DFT results

1. H2 on unpassivated GaAs(110), molecularly adsorbed at 0.74 per nm²: r2SCAN+rVV10 shortest adsorbate-surface H(ads)···Ga(surf) contact (non-bonded) 2.75 Å, largest change in hydrogen-hydrogen bond length on adsorption 0.006 Å